Computed values

DFT-r2SCAN gives HfCrMn in Imma, orthorhombic a magnitude of the spin contribution to the chromium magnetic moment in the presence of SOC of 2.55 μB, a magnitude of the spin contribution to the manganese magnetic moment in the presence of SOC of 2.87 μB and a total spin magnetic moment with spin-orbit coupling of 0.05 μB per formula unit.

DFT-r2SCAN predicts that Li3CeSb2 in P-3m1, trigonal has a magnitude of the spin contribution to the cerium magnetic moment in the presence of SOC of 1.05 μB.

DFT-r2SCAN predicts that Ta4FeB in P4/mcc, tetragonal has a magnitude of the spin contribution to the iron magnetic moment in the presence of SOC of 1.86 μB.

r²SCAN+rVV10 gives Ba2InCrTe5 in Cmc21 a magnitude of the spin contribution to the chromium magnetic moment in the presence of SOC of 3.33 μB.

r²SCAN+rVV10 gives CrZrTe4 in P2/m, monoclinic a magnitude of the spin contribution to the chromium magnetic moment in the presence of SOC of 3.05 μB and a total spin magnetic moment with spin-orbit coupling of 2.75 μB per formula unit.

DFT-r2SCAN gives GdPdPtIn in P6_3mc, hexagonal a magnitude of the spin contribution to the gadolinium magnetic moment in the presence of SOC of 7.07 μB and a total spin magnetic moment with spin-orbit coupling of 7.33 μB per formula unit.

r²SCAN+rVV10 predicts that PbUF7 in P-1, triclinic has a magnitude of the spin contribution to the uranium magnetic moment in the presence of SOC of 0.81 μB and a total spin magnetic moment with spin-orbit coupling of 0.94 μB per formula unit.

r²SCAN+U+rVV10 predicts that Cs2VI5Cl in Cm, monoclinic has a magnitude of the spin contribution to the vanadium magnetic moment in the presence of SOC of 1.66 μB, a magnitude of the spin contribution to the iodine magnetic moment in the presence of SOC of 0.08 μB and a total spin magnetic moment with spin-orbit coupling of 1.43 μB per formula unit.